DFT results

Compound	Symmetry	Case	experiment	Method	Remark	Result
Ca6Ag2SnTe3	C2/m	-	-	r²SCAN+rVV10	-	shear modulus 18 GPa; Young's modulus 45 GPa
ScZr2N2 (01-18)	R-3m	-	-	r²SCAN	-	surface energy 1.68 J/m2
LaMgNTe	R3m	-	-	HSE06+D3	-	energy of formation -1.35 eV/atom
HfTa3Ni2 (1 3 1)	Fmm2	spin-restricted	-	r²SCAN	-	surface energy 2.54 J/m2
In3TiSe3S2	Pm	-	-	r²SCAN+rVV10	the magnetic order is undecided	net moment 0.08 μB/atom
BaVO3	Pm-3m	-	-	r²SCAN	-	energy of formation -2.97 eV/atom
RbLa2InGeTe2 (11-20)	P63/mmc	-	-	r²SCAN+rVV10	-	surface energy 0.59 J/m2
CsYSc4Zr2N8	R-3m	-	-	r²SCAN	-	energy of formation -1.84 eV/atom
TaRhTe2 (0 1 0)	Pmna	-	-	r²SCAN+rVV10	-	surface energy 0.21 J/m2
ScTi5N3	C2/m	-	-	GGA-PBEsol	-	net moment 0.00 μB/atom
Ge2P2Se6	Pc	-	Ge2P2Se6 (amorphous): density = 3.9 g/cm³ (glass)	HSE06+D3	-	computed least direct gap 2.30 eV; computed band gap with spin-orbit coupling 2.14 eV; density 4.65 g/cm³; energy above competing phases 31 meV/atom
TbPtGa	Pnma	(101) surface	-	r²SCAN	on (101), nearest to Pt and Tb	energy of CH4's fragments side by side in r2SCAN 0.19 eV
HfZrO4	P2/c	-	-	HSE	-	computed band gap 5.79 eV
Pr5As2O10Cl	C2/m	-	-	r²SCAN	-	energy of formation -3.02 eV/atom
LaCuO3 (10-17)	R-3c	-	-	r²SCAN	may be polar	surface energy 1.40 J/m2
V9W5Se24	Pmm2	-	-	r²SCAN	-	volume 19.9 Å³/atom
Mg9Co3Ga4O9 (0 0 1)	P4/mmm	-	-	r²SCAN	-	surface energy 0.47 J/m2
Si2SeS3	C2	-	-	HSE	-	computed least direct gap 2.43 eV; computed band gap with spin-orbit coupling 2.42 eV
Sc3GeS2	P6322	-	-	GGA-PBEsol	-	energy of formation -1.61 eV/atom
Sr15HgSn8O32 (1 1 0)	Pm	-	-	r²SCAN	-	surface energy 1.06 J/m2
ZnS2	Pa-3	-	band gap = 2.7 eV	HSE	-	computed band gap 2.50 eV
Cu2Ta4O11	C2/c	-	-	HSE	-	energy of formation -2.49 eV/atom
Lu2MgSiO6	P21/c	-	-	r²SCAN	-	computed band gap 6.59 eV
Li2Mg3W5N10 (0001)	R3m	-	-	the study of adsorption in HSE06 (starting from r²SCAN's structures)	on one of two sides that nearly tie	adsorption energy of H by HSE06 -1.57 eV; adsorption energy of Cl by HSE06 -0.04 eV; adsorption energy of H less that of Cl by HSE06 -1.54 eV